* amorphous In-Ga-Zn oxide (In:Ga:Zn = 2:1:3), 90 O atoms, defect-free, quenched sample 4: r2SCAN (remark: such values missed their lab check; a learned potential made the glass) mean absolute ¹⁷O quadrupolar coupling constant C_Q over all sites 3.15 MHz, mean abs(C_Q) of ¹⁷O (28 sites, O–metal CN = 3) 4.43 MHz, mean abs(C_Q) of ¹⁷O (59 sites, O–metal CN = 4) 2.59 MHz, mean abs(C_Q) of ¹⁷O (3 sites, O–metal CN = 5) 2.03 MHz
* In-Ga-Zn oxide (amorphous, 10:1:1 metal atomic ratio), 105 O atoms, defect-free, melt-quenched sample 5: r2SCAN (remark: such values missed their lab check; a learned potential made the glass) mean absolute ¹⁷O quadrupolar coupling constant C_Q over all sites 3.32 MHz, mean abs(C_Q) of ¹⁷O (40 sites, O–metal CN = 3) 4.49 MHz, mean abs(C_Q) of ¹⁷O (64 sites, O–metal CN = 4) 2.60 MHz
* a-In-Zn-O (cation ratio In:Zn = 5:1), 102 O atoms, defect-free, melt-quenched sample 5: r2SCAN (remark: such values missed their lab check; a learned potential made the glass) mean absolute ¹⁷O quadrupolar coupling constant C_Q over all sites 2.92 MHz, mean abs(C_Q) of ¹⁷O (28 sites, O–metal CN = 3) 4.46 MHz, mean abs(C_Q) of ¹⁷O (73 sites, O–metal CN = 4) 2.35 MHz
* amorphous In-Ga-Zn oxide (In:Ga:Zn = 5:1:6), 90 O atoms, defect-free, quenched sample 7: r2SCAN (remark: such values missed their lab check; a learned potential made the glass) mean absolute ¹⁷O quadrupolar coupling constant C_Q over all sites 3.05 MHz, mean abs(C_Q) of ¹⁷O (20 sites, O–metal CN = 3) 4.43 MHz, mean abs(C_Q) of ¹⁷O (69 sites, O–metal CN = 4) 2.66 MHz
* amorphous In-Ga-Zn oxide (In:Ga:Zn = 3:1:1), 98 O atoms, defect-free, quenched sample 5: HSE06 on r²SCAN geometries (remark: such values missed their lab check; a learned potential made the glass) mean absolute ¹⁷O quadrupolar coupling constant C_Q over all sites 3.62 MHz, mean abs(C_Q) of ¹⁷O (47 sites, O–metal CN = 3) 4.96 MHz, mean abs(C_Q) of ¹⁷O (51 sites, O–metal CN = 4) 2.38 MHz
* In-Ga-Zn oxide (amorphous, 1:2:1 metal atomic ratio), 99 O atoms, defect-free, melt-quenched sample 5: HSE06 on r²SCAN geometries (remark: such values missed their lab check; a learned potential made the glass) mean absolute ¹⁷O quadrupolar coupling constant C_Q over all sites 4.28 MHz, mean abs(C_Q) of ¹⁷O (65 sites, O–metal CN = 3) 5.09 MHz, mean abs(C_Q) of ¹⁷O (33 sites, O–metal CN = 4) 2.64 MHz
* amorphous In-Ga-Zn oxide (In:Ga:Zn = 5:1:3), 96 O atoms, defect-free, quenched sample 5: r2SCAN (remark: such values missed their lab check; a learned potential made the glass) mean absolute ¹⁷O quadrupolar coupling constant C_Q over all sites 2.99 MHz, mean abs(C_Q) of ¹⁷O (29 sites, O–metal CN = 3) 4.41 MHz, mean abs(C_Q) of ¹⁷O (66 sites, O–metal CN = 4) 2.38 MHz
* In-Ga-Zn oxide (amorphous, 1:4:1 metal atomic ratio), 102 O atoms, defect-free, melt-quenched sample 6: r2SCAN (remark: such values missed their lab check; a learned potential made the glass) mean absolute ¹⁷O quadrupolar coupling constant C_Q over all sites 4.87 MHz, mean abs(C_Q) of ¹⁷O (86 sites, O–metal CN = 3) 5.17 MHz, mean abs(C_Q) of ¹⁷O (14 sites, O–metal CN = 4) 2.96 MHz
* amorphous In-Zn oxide (In:Zn = 1:2), 84 O atoms, defect-free, quenched sample 6: r2SCAN (remark: such values missed their lab check; a learned potential made the glass) mean absolute ¹⁷O quadrupolar coupling constant C_Q over all sites 2.66 MHz, mean abs(C_Q) of ¹⁷O (10 sites, O–metal CN = 3) 4.15 MHz, mean abs(C_Q) of ¹⁷O (73 sites, O–metal CN = 4) 2.47 MHz